| compound | space group | theory | remark | result |
|---|---|---|---|---|
| Ba2Ag4Sn3P | P-4m2 | PET-OMAD-S (machine-learned potential) | - | minimum optical phonon frequency ω_min at the Γ point (imaginary modes negative) 16.64 cm⁻¹ |
| PtSi4 | Ccce, orthorhombic | SevenNet-l3i5 (machine-learned potential) | - | minimum optical phonon frequency ω_min at the Γ point (imaginary modes negative) 80.95 cm⁻¹ |
| Mg4ZnSe2Te3 | Cm | PET-MAD-S 1.6 (machine-learned potential) | - | minimum optical phonon frequency ω_min at the Γ point (imaginary modes negative) 41.02 cm⁻¹ |
| CuAuSn | R-3m, rhombohedral | PET-OMat-S (machine-learned potential) | - | minimum optical phonon frequency ω_min at the Γ point (imaginary modes negative) 27.12 cm⁻¹ |
| Mg2AgAlTe4 | I-42m, tetragonal | BEEF-vdW | - | minimum optical phonon frequency ω_min at the Γ point (imaginary modes negative) 35.22 cm⁻¹ |
| Ba2PdNiSb2 | P-6m2 | HSE06 hybrid DFT | doubtful: the run may have ended in a false, metastable or unconverged electronic or spin state | minimum optical phonon frequency ω_min at the Γ point (imaginary modes negative) -86.38 cm⁻¹ |
| AgCu7 | P-6m2 | SevenNet-0 (machine-learned potential) | - | minimum optical phonon frequency ω_min at the Γ point (imaginary modes negative) -76.24 cm⁻¹ |
| CuPt-ordered GaP0.5As0.5 | - | CHGNet 0.3.0 (machine-learned potential) | - | minimum optical phonon frequency ω_min at the Γ point (imaginary modes negative) 46.48 cm⁻¹ |
| Bi6Se5 | C2/m, monoclinic | PET-MAD-S 1.6 (machine-learned potential) | - | minimum optical phonon frequency ω_min at the Γ point (imaginary modes negative) -53.50 cm⁻¹ |
| KLaSn2O6 | P4/mmm, tetragonal | vdW-DF-cx | - | minimum optical phonon frequency ω_min at the Γ point (imaginary modes negative) 55.89 cm⁻¹ |
| RbCuAg2Se2 | C2/m, monoclinic | r2SCAN+D3(BJ)-ATM | - | minimum optical phonon frequency ω_min at the Γ point (imaginary modes negative) 44.64 cm⁻¹; one-third of the trace of the high-frequency dielectric tensor 5.127; direction-averaged n(0) 2.264 |
| Ni2BiCuIn8 | P422 | PET-OMat-S (machine-learned potential) | - | minimum optical phonon frequency ω_min at the Γ point (imaginary modes negative) -65.78 cm⁻¹ |
| SrMoCO2 | P4/mmm, tetragonal | PET-OMAD-S (machine-learned potential) | - | minimum optical phonon frequency ω_min at the Γ point (imaginary modes negative) -376.5 cm⁻¹ |
| Co2Al2Cu | R3m | MACE-MPA-0 (machine-learned potential) | - | minimum optical phonon frequency ω_min at the Γ point (imaginary modes negative) 78.50 cm⁻¹ |
| ordered CaCuP0.5As0.5 | P-6m2, hexagonal | PET-MAD-S 1.6 (machine-learned potential) | - | minimum optical phonon frequency ω_min at the Γ point (imaginary modes negative) 91.53 cm⁻¹ |
| HgMgTe2 | R3m | DFT (PBEsol) | - | minimum optical phonon frequency ω_min at the Γ point (imaginary modes negative) 25.97 cm⁻¹ |